Simulation summary

formula	symmetry	case	theory	remark	result
capture of a free electron by vapor-phase CF3CH2CH3 with dissociation to CF3CH2⁻ + CH3	-	parent molecule: 1,1,1-trifluoropropane	r2SCAN-D4//ωB97X-D3(BJ)	not checked against measurements	thermochemical onset at 0 K 2.30 eV
the gas-phase reaction Si(CH3)3(N(C(CH3)(NCH(CH3)2))(CH(CH3)2)) → CH3CH(CH3)NC(CH3)NC(CH3)CH3 + SiH(CH3)3	-	-	PBE0-D3(BJ)	the same calculation in ωB97M-V missed its lab check on main-group barriers	activation enthalpy ΔH‡ at 298 K, one step 225.1 kJ mol⁻¹; activation entropy of an individual reaction step at 298 K and 1 bar -7 J/(mol K)
HfO2 (amorphous, 6.7 surface OH per nm²)	-	C atom (bonded to 3 H and C; one of 2 alike) of intact adsorbed AlMe2(OiPr), coverage = 0.84/nm2	r2SCAN+rVV10	one small patch, and a learned potential made the glass	interatomic distance between bonded C and H atoms 1.09 angstrom; bonded C–C distance 1.52 angstrom; z − z(top heavy atom of the adsorbate-free surface) -0.5 angstrom
4H-SiC	P6_3mc, hexagonal	Zn hopping between interstitial positions, path: the lowest for long-range travel within one plane, charge 0	r2SCAN meta-GGA	a rival form or path lies close; not checked against measurements	lowest principal component of the activation elastic dipole tensor, transition state minus the orientation average of the ground state (positive if the crystal expands) -5.0 eV; middle eigenvalue of ΔP = P_saddle − ⟨P_ground state⟩, with ⟨ ⟩ the average over orientations (positive for lattice expansion) -4.7 eV; largest principal value of the saddle-point elastic dipole tensor relative to the orientationally averaged ground-state dipole tensor (positive for lattice expansion) 9.3 eV
non-crystalline InGaZnO4	-	In atom (bonded to 5 O at 2.06 to 2.17 Å), quenched structure 7, no defects	LAK on r2SCAN geometries	such values missed their lab check, which had only other elements; a learned potential made the glass	¹¹⁵In nuclear quadrupole coupling constant (C_Q) 269 MHz
clean RuAl(110) slab	-	O atom (in C4O4W; bonded to C, and to Ru of the surface; O-C 1.22 Å, O-surface Ru 2.27 Å) of reacted W(CO)6 (split into C4O4W (on Al and Ru) and 2 × CO (on Ru)), coverage = 1.00/nm2	PBEsol ΔSCF on r2SCAN+rVV10 geometries	its lab check passed, but had no case like this; other products may be lower	O 1s core-level binding energy (CLBE, Fermi-level reference, aligned to one measured peak) 531.17 eV
sublimation In2(C7H8NO)2(Me)4(s) → In2(C7H8NO)2(Me)4(g) (C7H8NO has SMILES CC([O-])c1ccccn1)	-	molecular solid, P2/c, 2 f.u. per primitive cell, assumed isostructural with the gallium analogue	rev-vdW-DF2	this method missed its lab check on differences between like compounds; this functional's sublimation energies depend on the pseudopotentials	E_sub (no ZPE or thermal corrections) 159.2 kJ mol⁻¹; enthalpy of sublimation at 298 K, estimated as the static sublimation energy minus 2RT 154.2 kJ mol⁻¹; negative of the intermolecular lattice energy 165.5 kJ mol⁻¹; conformational energy change from the in-crystal to the relaxed gas-phase geometry -6.3 kJ mol⁻¹
hexagonal La2O3	-	Pb substituting for La (Pb(La))	r2SCAN meta-GGA	-	minimum Pb–O interatomic distance in charge state +1 2.19 angstrom; off-centre displacement of the Pb atom at charge +1 0.24 angstrom; minimum Pb–O interatomic distance in charge state -1 2.41 angstrom; off-centre displacement of the Pb atom at charge -1 0.04 angstrom
a-In–Ga–Zn–O with cation ratio In:Ga:Zn = 2:3:1	-	O atom (bonded to 3 In and 1 Zn; 2.88 Å from the defect) at an O vacancy holding two H (charge 0; as two H on metals; the missing O was bonded to 1 In and 2 Ga; nearest metals Ga at 1.8 Å, In at 2.1 Å, Ga at 2.5 Å, Zn at 3.3 Å and Ga at 3.4 Å)	r2SCAN meta-GGA	not checked against measurements; a learned potential made the glass; with the core hole its sign may differ	initial-state O 1s core-level binding energy shift relative to the O average in the defect-free film 0.44 eV; initial-state ΔBE(O 1s) vs. the same atom without the defect -0.12 eV
gaseous RuI2(CO)3⁻	-	doublet, anion of: tricarbonyldiiodoruthenium	ωB97X-D3(BJ)	-	ZPVE 0.709 eV
cyclo[CH2CH2CH2CH2CH2](ads) on Al3Sc(111), Al/Sc-terminated	-	-	r2SCAN+rVV10//rev-vdW-DF2	the same calculation in rev-vdW-DF2 missed its lab check	energy of adsorption (negative = exothermic) -0.49 eV; E_f (vs. CH4(g), H2(g)) 3.44 eV
gas-phase reaction Sc(dmamp)3 → Sc(dmamp)2 + dmamp	-	dmamp: 1-dimethylamino-2-methyl-2-propoxo	PBE0-D3(BJ)	not checked against measurements; the functionals disagree widely	bond strength as the dissociation enthalpy at T = 298 K 497.2 kJ mol⁻¹; reaction entropy at 298 K and 1 bar 241 J/(mol K)
quartz (SiO2)	P3_221, trigonal	As-vacancy pair (As(Si)–V(O)), charge -1, atom: O with 1 Si at 1.61 Å and 1 As at 1.83 Å, 1.8 Å from the defect	r2SCAN meta-GGA	-	ground-state partial charge on oxygen from Bader analysis -1.42 e; defect-induced change in the Bader charge on oxygen 0.20 e
a-In–Ga–Zn–O with cation ratio In:Ga:Zn = 1:3:6	-	O atom (bonded to 4 Zn; 3.81 Å from the defect) at interstitial H (charge +1; as a hydroxyl; nearest metals Zn at 2.5 Å, In at 2.5 Å, Zn at 2.8 Å, In at 2.8 Å and Zn at 2.8 Å)	r2SCAN meta-GGA	such values missed their lab check; a learned potential made the glass	¹⁷O quadrupole coupling constant (C_Q) -2.26 MHz; asymmetry ηQ of the quadrupole coupling tensor 0.86
interstitial O2 molecule in a-InGaZnO of composition In:Ga:Zn = 1:3:2	-	charge -2, as a peroxide ion, with O bonded to Ga at 1.90 Å, Ga at 1.94 Å, and O bonded to Ga at 2.05 Å, Ga at 2.15 Å	r2SCAN meta-GGA	a learned potential made the glass	O–O bond distance 1.460 angstrom; highest harmonic LVM wavenumber of the defect in a rigid host 909 cm^-1; average Bader effective charge of the O in question -0.71 e
MIM structure with a monoclinic HfO2(010) dielectric, TiN(001) electrodes and 3.7 × 10¹⁴ cm⁻² of excess O	-	Ti atom (bonded to 1 O at 1.96 Å and 5 N at 2.07 to 2.16 Å; 2.0 Å from the defect's centre; in the electrode's outer plane) at an O vacancy (2.0 Å into the monoclinic HfO2(010) from the electrode's outer plane) in a stack	PBEsol ΔSCF on r2SCAN geometries	atoms' shifts narrowly missed their lab check; one small model of the interface; includes a wider rearrangement of the stack; atoms move off their sites; the defect has rebonded away from its first site	Ti 2p3/2 core-electron binding energy (CEBE) from the Fermi level, with one-line calibration to experiment 455.88 eV; Ti 2p core-level shift (CLS) referenced to the mean binding energy within the electrode in the absence of the defect 0.45 eV; initial-state Ti 2p CLS vs. the mean electrode-interior line without the defect 0.41 eV; contribution of final-state effects to the titanium 2p XPS shift from the mean peak position inside the electrode of the defect-free system 0.04 eV
the gas-phase reaction Mo(NMe2)4 + SiH4 → MoH(NMe2)3 + SiH3(NMe2)	-	-	r2SCAN-D4//PBE0-D3(BJ)	not checked against measurements; a ground state's spin is unsure	ΔH_rxn at 298 K 34.2 kJ mol⁻¹
pair of neutral Fe and W atoms in vacuum	-	most stable electronic state found	scalar-relativistic r2SCAN	-	energy of the HOMO with the atoms 0.3 Å apart -5.46 eV; energy of the HOMO with the atoms 0.35 Å apart -6.30 eV; energy of the HOMO with the atoms 0.4 Å apart -5.59 eV; energy of the HOMO with the atoms 0.45 Å apart -4.53 eV; energy of the HOMO with the atoms 0.5 Å apart -4.24 eV; energy of the HOMO with the atoms 0.6 Å apart -3.14 eV
defect complex of an oxygen vacancy and an added nitrogen atom near the a-HfO2/a-InGa3Zn2O8 heterointerface	-	0.1 Å into the a-HfO2 from interface 2	HSE06 hybrid DFT	one site in one model; a metastable level; the glass itself may hold the carrier; includes a wider rearrangement of the stack; its depth differs with its charge; this method missed its lab check	ε(+4/+3) − E_VBM, a-InGa3Zn2O8 2.13 eV
lithium and vanadium co-doped AlN, rocksalt phase, at 16.7% and 16.7% of the cation sites, respectively	-	zero pressure, one Al32Li8V8N48 SQS	r2SCAN+rVV10	-	effective coordination number of Al 5.8; mean bond length at Al sites 2.016 angstrom; effective coordination number of V 4.3; mean bond length at V sites 1.891 angstrom; effective coordination number of Li 5.9; mean bond length at Li sites 2.101 angstrom
gas-phase DEA reaction AlCl2Br + e⁻ → AlCl2⁻ + Br	-	-	B2GP-PLYP-D3(BJ)//ωB97X-D3(BJ)	not checked against measurements	thermochemical onset at 0 K 1.95 eV
clean (110) surface of molybdenum	-	C atom (in CH3; bonded to 3 H, and to 3 Mo of the surface) of reacted AlHMe2 (split into CH3Al (on Mo), H (on Mo) and CH3 (on Mo)), coverage = 0.89/nm2	PBEsol ΔSCF on r2SCAN+rVV10 geometries	its lab check passed, but had no case like this; other products may be lower	C 1s core-level binding energy (CLBE, Fermi-level reference, aligned to one measured peak) 284.30 eV
[Ru(C2O4)(OH)(H2O)3] in water	-	octahedral, doublet, ligand bound by 2 carboxyl O; ligand, in any protonation state: oxalate	ωB97M-V/SMD//B3LYP-D4 with no outer waters	-	HOMO energy -8.905 eV; LUMO energy level (E_LUMO, potentially a diffuse state) -0.336 eV; solvation free energy (continuum model) -299.3 kJ mol⁻¹; net dipole moment 25.93 D
Al(CH3)2Cl on Rh(211)	-	-	r2SCAN+rVV10//rev-vdW-DF2	the same calculation in rev-vdW-DF2 missed its lab check; some starts fell apart, so it may be short-lived; the slab's lower magnetic state isn't used	energy of adsorption (negative = exothermic) -2.88 eV; E_f (vs. Al(s), CH4(g), HCl(g), H2(g)) -2.65 eV
gaseous IrCp(C2H4)(CO)	-	name: carbonyl(cyclopentadienyl)(ethylene)iridium	ωB97M-V//ωB97X-D3(BJ)	-	C 2p character of the vertically ionized orbital 63 %; Ir 5d character of the vertically ionized orbital 25 %; O 2p character of the vertically ionized orbital 8 %; root-mean-square radius of the orbital emptied on vertical ionisation 2.1 angstrom
ZrMoSi	Pnma, orthorhombic	DFT-r2SCAN optimised structure, b0 < a0 < c0	PBEsol + Boltzmann transport with a constant mean free path	not checked against measurements	transverse orbital magnetoresistance Δρ/ρ at Bλ = 100 T nm (averaged over three axes) 3.1 %; transverse orbital magnetoresistance Δρ/ρ at Bλ = 1000 T nm (averaged over three axes) 76 %; orbital Δρ/ρ (B ∥ I, three-axis average, Bℓ = 100 T nm) 1.4 %; orbital Δρ/ρ (B ∥ I, three-axis average, Bℓ = 1000 T nm) 27 %
gas-phase reaction SbI2 → SbI + I	-	-	a collision-limit estimate on r2SCAN-D4//PBE0-D3(BJ)	not checked against measurements	log10 of the upper-bound first-order rate constant (s⁻¹) in the high-pressure limit at 200 °C -7.1; log10 of the upper-bound first-order rate constant (s⁻¹) in the high-pressure limit at 300 °C -3.2; log10 of the upper-bound first-order rate constant (s⁻¹) in the high-pressure limit at 400 °C -0.4
[Al(HSO4)(H2O)5]²⁺(aq) ⇌ [Al(SO4)(H2O)5]⁺(aq) + H⁺(aq)	-	ligand, in any protonation state: sulfate	r2SCAN-D4/SMD//B3LYP-D4 with 12 explicit outer waters	the same calculation in ωB97M-V/SMD missed its lab check; the method's mean absolute error on like measurements is 2.6 log units; a species often fell apart among outer waters	ionisation constant pKa at 25 °C -4.8
LuIrSi	Pnma, orthorhombic	DFT-r2SCAN optimised structure, b0 < a0 < c0	r2SCAN + Boltzmann transport with a constant relaxation time	this method missed its lab check on Hall coefficients for a constant mean free path; the mean Hall coefficient's sign depends on the scattering that is assumed	normal Hall coefficient at 295 K (low field along a, negative for n-type conduction) 5.20 ×10⁻¹⁰ m³/C; low-field Hall coefficient R0 for H ∥ b at T = 295 K 2.42 ×10⁻¹⁰ m³/C; ordinary Hall resistivity per unit field ρH/B at 295 K for weak B along c (negative for electron-like conduction) -4.01 ×10⁻¹⁰ m³/C; low-field ordinary Hall constant at 295 K, averaged over field directions (positive if hole-like) 1.21 ×10⁻¹⁰ m³/C
magnesium and molybdenum co-doped AlN, rocksalt phase, at 12.5% and 4.17% of the cation sites, respectively	-	zero pressure, one Al40Mg6Mo2N48 SQS	r2SCAN+rVV10	not checked against measurements	a-axis length 4.087 angstrom
diamond-cubic Ge	Fd-3m, cubic	Mg hopping between interstitial positions, path: the lowest for long-range travel, charge +2	HSE06 hybrid DFT	-	migration energy barrier 0.79 eV
second transition state in the aqueous oxidation of the Si-Si bond of SiF3-Si(SiH3)3 (a cluster model of silicon) by peracetic acid	-	3 further explicit waters, etchant at 1 mol/L, multistep oxidation; at this point: Si-O forms, Si-Si breaks, O-O breaks and H transfer	B3LYP-D4/C-PCM	-	Si(central)–Si(leaving) bond length 2.426 angstrom; imaginary frequency magnitude 442 cm^-1